First-principles data

ThGeO4 in I41/amd
functional: r2SCAN meta-GGA
lattice contribution to the thermal conductivity at room temperature, maximized over direction (Boltzmann equation, r2SCAN functional): 12.26 W m⁻¹ K⁻¹
r2SCAN gain in phonon thermal conductivity at room temperature with all elements monoisotopic: 0.33 %

zinc-blende CaTe
functional: r2SCAN meta-GGA
shear modulus: 4 GPa
elastic modulus: 12 GPa